Computed values

Formula; Space group; Case; Theory; Density of states within about 0.2 eV of the Fermi level [states/eV per atom]
hexagonal Pb2W; P6_222, #180; at 1 GPa; r²SCAN; 0.564